DFT results

wurtzite AlN (P6$_3$mc, no. 186), nearest-neighbor V$_\text{N}$–Be$_\text{Al}$ pair, charge +1, spin 1/2, about Cs symmetry, nucleus: Al with 3 N at 1.82 to 1.83 Å, 3.45 Å from the atom with the most spin; DD-PBE0 on HSE06 geometries (remark: the isotropic part lacks core polarization); a$_{iso}$(²⁷Al) 7.71 MHz; ²⁷Al anisotropic hyperfine constant b (A∥ = a + 2b) 7.57 MHz
α-Al$_2$O$_3$ (R$\bar{3}$c, no. 167), nearest-neighbor O$_\text{i}$–Ga$_\text{Al}$ pair, charge -1, spin 1/2, about C1 symmetry, nucleus: Al with 6 O at 1.84 to 2.04 Å, 2.73 Å from the atom with the most spin; HSE06 (remark: this charge is never the stable one; the isotropic part lacks core polarization); a$_{iso}$(²⁷Al) -11.6 MHz; ²⁷Al anisotropic hyperfine constant b (A∥ = a + 2b) 0.72 MHz